First-principles data

formula, symmetry, system, functional, remark, result
α-cristobalite SiO2(101) slab with single (Q3) silanols at a coverage of 4.9 nm⁻², -, "Cl atom (in Cl2HHfSe; bonded to Hf; one of 2 alike) of the adsorbed product of the step O-HfCl3* + H2Se → O-HfCl2(SeH)* + HCl (earlier: HfCl4 binds at O-H and loses Cl as HCl), adsorption density 0.61 nm⁻²", HSE06 ΔSCF on r2SCAN+rVV10 geometries, "its lab check passed, but had no case like this; the product may have lower forms", "Cl 2p3/2 binding energy (referenced to the vacuum level of the adsorbate-free surface, calibrated to one measured line) 204.64 eV"
an isolated pair of neutral Mn and Rh atoms, -, "lowest electronic state found, relative to the separate atoms", scalar-relativistic r2SCAN, not checked against measurements, energy relative to the separated atoms at R = 0.6 Å 996.9 eV; energy relative to the separated atoms at R = 0.7 Å 539.6 eV; energy relative to the separated atoms at R = 0.8 Å 304.1 eV; energy relative to the separated atoms at R = 0.9 Å 178.0 eV; energy relative to the separated atoms at R = 1 Å 106.4 eV; energy relative to the separated atoms at R = 1.1 Å 63.40 eV
dissociation of adsorbed Al(C2H5)2Cl into Al(C2H5)2* and Cl* on Al-terminated RuAl(100), -, -, optB88-vdW//rev-vdW-DF2, this method puts whole depositions too far uphill, ΔE of reaction with adsorbates at infinite separation 0.53 eV
BuOH adsorbed on bare Ru(0001), -, "intact molecule, surface coverage 0.99 nm^-2", vdW-DF2, -, d_min(O_ads-Ru_surf) 2.38 Å
amorphous InGaZnO4 (a-InGaZnO4), -, "O atom (bonded to 2 Ga and 2 Zn; to 1 Ga and 2 Zn without the defect; 2.61 Å from the defect) at an O vacancy holding one H (charge +1; as H on metal; the missing O was bonded to 2 Ga and 2 Zn; nearest metals Zn at 1.7 Å, Ga at 1.7 Å, Ga at 2.3 Å, Zn at 2.6 Å and Zn at 3.6 Å)", LAK on r2SCAN geometries, such values missed their lab check; a learned potential made the glass, ¹⁷O quadrupolar coupling constant C_Q 3.52 MHz
"transfer of one hydrogen atom from Si2H6* to the surface, leaving SiH3SiH2*, on Ni/Si-terminated NiSi(111) with Si preadsorbed at an areal density of 2.6 nm⁻²", -, cell cross-section 1.16 nm^2, harmonic transition-state theory on RPBE//rev-vdW-DF2, "the reactant is unbound in this method, so this means little", decadic logarithm of the forward rate coefficient in s⁻¹ at 200 °C 6.5; decadic logarithm of the forward rate coefficient in s⁻¹ at 300 °C 7.3; decadic logarithm of the forward rate coefficient in s⁻¹ at 400 °C 7.9
gas-phase dissociative electron attachment e⁻ + Ir(OMe)3 → Ir(OMe)2 + OCH3⁻, -, -, PBE0-D3(BJ)//ωB97X-D3(BJ), not checked against measurements; a ground state's spin is unsure, "E_th (thermochemical, 0 K) 1.32 eV"
ion-pair production in the gas phase (e + TaF2 → TaF⁺ + F⁻ + e), -, -, PBE0-D3(BJ)//ωB97X-D3(BJ), not checked against measurements; a ground state's spin is unsure, "E_th (thermochemical, 0 K) 10.88 eV"
interstitial H near the interface of amorphous SiO2 on amorphous InGaZnO4 (model 2), -, "on the a-SiO2 side, 1.5 Å from interface 1, bonds to O: 1 at charge +1, 1 at charge -1", TASK, "one site in one model; one charge is only metastable; the H stays a proton, with its electrons on the stack's own atoms; its depth differs with its charge; the same calculation in HSE06 missed its lab check", (+1/0) charge transition level above the VBM of amorphous InGaZnO4 3.14 eV
layered hexagonal (held flat) Al0.75Sc0.25N with Gd on 2.08% of the cation sites, -, "stress-free, one quasi-random Al35Sc12GdN48 cell", HSE06 on r2SCAN+rVV10 geometries, not checked against measurements, energy relative to the wurtzite phase 121.5 meV per formula unit
amorphous In-Ga-Zn-O (In:Ga:Zn = 1:3:2), -, "O atom (bonded to 1 In and 3 Zn; 3.08 Å from the defect) at an O vacancy holding two H (charge +2; as one H on metal and a hydroxyl; the missing O was bonded to 2 Ga and 1 Zn; nearest metals Ga at 1.7 Å, Zn at 1.9 Å, Ga at 2.5 Å, Ga at 3.1 Å and In at 3.5 Å)", r²SCAN, such values missed their lab check; a learned potential made the glass, ¹⁷O quadrupolar coupling constant C_Q 1.94 MHz; η_Q 0.42
gaseous [AgEt]2, -, -, PBE0-D3(BJ), -, μ 4.58 D; HOMO level -5.34 eV; calculated HOMO-LUMO energy gap 2.95 eV; zero-point correction 336.4 kJ/mol; standard molar entropy at 298 K 449 J/(mol K); harmonic vibrational frequency of the most intense IR band 2997 1/cm
"2L-HfS2 (antiparallel, AbC AcB → AbC BaC sliding)", -, "-4% in-plane biaxial strain, sites labeled bottom to top, uppercase for anions and lowercase for cations", r2SCAN+rVV10, not checked against measurements, maximum lateral force per unit area during interlayer sliding 262 MPa; single-layer 2D elastic constant C11 114.1 N/m; single-layer 2D elastic constant C12 27.3 N/m
reaction Ir(Cp)* → Ir* + (Cp)* on Ir(111), -, -, rev-vdW-DF2, this method missed its lab check; DFT didn't follow the whole path, forward activation barrier from the adsorbed reactant 1.16 eV
CH3OH adsorbed on Ni-terminated δ-Ni2Si(100) (axes b < a < c), -, -, detailed balance with unit sticking on rev-vdW-DF2, this method missed its lab check on binding energies, log10 k_des(200 °C) in s⁻¹ 7.9; log10 k_des(300 °C) in s⁻¹ 9.2; log10 k_des(400 °C) in s⁻¹ 10.1
amorphous In-Ga-Zn-O (In:Ga:Zn = 5:1:6), -, "Zn atom (neighbours O at 1.92, 2.00, 2.01 and 2.02 Å; nearest metal Zn at 2.86 Å; 3.33 Å from the defect) at an O vacancy (charge +2; the missing O was bonded to 1 In, 1 Ga and 1 Zn; nearest metals Zn at 2.4 Å, Ga at 2.7 Å, In at 2.8 Å, Zn at 3.2 Å and Zn at 3.3 Å)", LAK on r2SCAN geometries, such values missed their lab check; a learned potential made the glass, ⁶⁷Zn NQCC (C_Q) 23.2 MHz; η_Q 0.28
"HfO2:Ce (Pca2₁, Ce on 6.25% of cation sites)", -, "(001) film, in-plane biaxial strain -3%, a single quasi-random Hf30Ce2O64 configuration", HSE06 on r2SCAN+rVV10 geometries, not checked against measurements, calculated band gap E_g (counting any defect levels) 4.18 eV
substitutional N on the Se site of freestanding single-layer Janus MoSSe (2H phase), -, -, rev-vdW-DF2, not checked against measurements, formation enthalpy of the neutral defect with respect to N2(g) and Se(s) 1.20 eV
hydroxylated (-111) face of monoclinic-phase HfO2 bearing 2.3 terminal and 2.3 bridging OH groups per square nanometer, -, "surface Hf atom (bonded to 6 O, and to N of the adsorbate; 1.5 Å below the adsorbate-free surface's top heavy atom; one of 2 alike) beside intact adsorbed SiH2(NHtBu)2, adsorption density 0.76 nm⁻²", HSE06 ΔSCF on r2SCAN+rVV10 geometries, "its lab check passed, but had no case like this; its calibration, in a metal, may not carry over; less sure for a transition metal in a compound", "Hf 4f7/2 binding energy (referenced to the vacuum level of the adsorbate-free surface, calibrated to one measured line) 21.26 eV"
"AlMe3 adsorbed on Si(111), with one Cl on each top Si atom", -, "coverage 0.87 per nm², intact", RPA+rSE@PBEsol//r2SCAN+rVV10, "not checked against measurements; counts from the monomer, though the vapour can be largely dimers; at best metastable, as a reacted form is lower in r2SCAN+rVV10", binding energy to the surface (negative if bound) -0.37 eV
"breaking of the Si-O bond in a cluster model of SiO2, SiF3-OSi(OH)3, by H3PO4 with H3O⁺ participation in the aqueous phase", -, "3 extra explicit H2O, [preassociated etchant] = 1 M, associative mechanism", ωB97M-V/SMD//B3LYP-D4, this method missed its lab check; the change with temperature is unreliable, largest free energy barrier at 80 °C measured from the reactants or any preceding minimum 62.9 kJ/mol; log10(k_Eyring/s⁻¹) per bond at 80 °C with 1 mol/L pre-associated etchant 3.6; largest free energy barrier at 160 °C measured from the reactants or any preceding minimum 81.2 kJ/mol; log10(k_Eyring/s⁻¹) per bond at 160 °C with 1 mol/L pre-associated etchant 3.2
decomposition of adsorbed SiI2OC(CH3)(CHC(CH3)(O)) to adsorbed acetylacetonate and adsorbed SiI2 on the silicon-terminated (111) surface of NiSi2, -, acac: acetylacetonate, RPBE//rev-vdW-DF2, a reactant or product has no intact minimum; further bonds break past the saddle, forward activation barrier from the adsorbed reactant 1.26 eV
hydroxyl-covered α-Al2O3(0001) surface bearing 15.3 bridging OH groups nm⁻², -, "reaction O-H* + O-SiMe2(NMe2)* → (O)2SiMe2* + HNMe2 (later ligand exchange; following O-H* + SiMe2(NMe2)2 → O-SiMe2(NMe2)* + HNMe2; the grafted Si is bonded to one O of the surface), periodic surface cell, 1.37 nm²", HSE06-D3(BJ)//r2SCAN+rVV10, r2SCAN+rVV10 missed its lab check on barriers, barrier height 1.05 eV; reverse barrier from the adsorbed products 1.03 eV
wurtzite GaN, -, "N-site B (BN), relaxed off-site B, interstitial–vacancy-like configuration, defect charge +4", r2SCAN + T-matrix, "not checked against measurements; the defect's scattering is probably a little low; a weak resonance can come from the cell's size; rough, as a distortion around the defect is nearly unstable", resonance frequency for phonon scattering 2.1 THz
cubic W, "Im-3m, No. 229", "tensile loading in the [111] direction, uniaxial stress state", r²SCAN, -, lateral strain ε_lat normal to the plane containing the load axis and [1-10] at 30% longitudinal tensile strain -7.0 %
0.5 ML O(3-fold hollow)/Mo(110)-(2×1), -, "N atom (bonded to 3 Si) of intact adsorbed trisilylamine, adsorption density 0.89 nm⁻²", r2SCAN on r2SCAN+rVV10 geometries, "at best metastable, as a reacted form is lower", "ground-state q_Bader(N) -2.29 e; Bader charge on core-ionised N, counting the hole's positive charge -1.74 e; gain in QTAIM electron population of the adsorbate due to the core hole (exaggerates the charge transfer) 0.46"
amorphous Ga-Zn mixed oxide with a molar Ga-to-Zn ratio of 2:1, -, "O atom (bonded to 3 Ga; 2.93 Å from the defect) at an O vacancy (charge 0; the missing O was bonded to 2 Ga and 2 Zn; nearest metals Ga at 1.4 Å, Ga at 1.6 Å, Zn at 2.1 Å, Zn at 2.6 Å and Ga at 3.4 Å)", HSE06 on r2SCAN geometries, such values missed their lab check; a learned potential made the glass, ¹⁷O quadrupolar coupling constant C_Q 5.99 MHz
"InN (0001) growth surface, 2×2, with N adatoms and H surface coverage", -, "reaction H(g) + H* → H2(g) (abstraction by a radical) at a surface N adatom, periodic surface cell, 1.30 nm²", rev-vdW-DF2//r2SCAN+rVV10, not checked against measurements, "precursor-state adsorption energy before reaction (negative = bound) -0.08 eV; net reaction energy including product desorption, from separated reactants to separated products -0.03 eV; pre-desorption reaction energy, from separated reactants to adsorbed products -0.09 eV; ΔE_des of the gaseous product 0.06 eV"
threefold-coordinated Si atom bonded to two Ge and one O close to the interface between a HfO2/SiO2 bilayer and Si0.75Ge0.25(001) epitaxially strained to Si, -, "0.4 Å into the Si0.75Ge0.25 from interface 4, the lower (001) face of Si0.75Ge0.25 against SiO2, total charge 0, reaction: Si-H + H′2 → Si-H′ + HH′", RPBE, one path at one site in one model; the reactants have a lower arrangement; the same calculation in HSE06 missed its lab check, initial state (IS) energy with the noninteracting neutral passivated defect and H2 gas molecule as the reference 0.81 eV
interfacial fluorine interstitial in coincidence-matched tetragonal MoSi2(110)/3C-SiC(111) with the SiC slab terminated by Si, -, "0.71 nm² of interface per solute atom, surface cell ratio 4:9, relative rotation 0.1°, residual SiC strain -2% / -2.3%", RPBE, "not checked against measurements; an idealized interface, with no sites tried inside the SiC", "minimum segregation energy over all sites, referenced to an interstitial site in bulk MoSi2 (negative = attractive) -4.45 eV"
gas-phase dissociative ionization e⁻ + 4-MeC6H4NH2 → C7H8N (SMILES Cc1ccc([NH])cc1) + H⁺ + 2 e⁻, -, parent molecule: 4-methylaniline, r2SCAN-D4//ωB97X-D3(BJ), -, "E_th (thermochemical, 0 K) 17.24 eV"
the aqueous cleavage of the Si-N bond of Si(OPO(OH)2)(OH)2-NHSiH3 (a cluster model of nitride in phosphoric acid) by water (helped by H3PO4), -, "3 further explicit waters, etchant at 1 mol/L, associative path", r2SCAN-D4/SMD//B3LYP-D4, this method missed its lab check; the change with temperature is unreliable; ωB97M-V's Si-N barriers are far below those from measured etch rates, log10 of the per-bond transition state theory rate in s⁻¹ at 80 °C in 1 M etchant 9.5; log10 of the per-bond transition state theory rate in s⁻¹ at 160 °C in 1 M etchant 8.4